DFT results

Crystal & Space group & Case & Functional & Result \\
\hline
In3CuP2Te2 & P-4m2, tetragonal & - & r²SCAN+rVV10 & formation enthalpy -0.33 eV per atom \\
K4MgBr6 & R-3c & (02-21) surface & r²SCAN+rVV10 & surface energy per unit area 0.29 J/m2 \\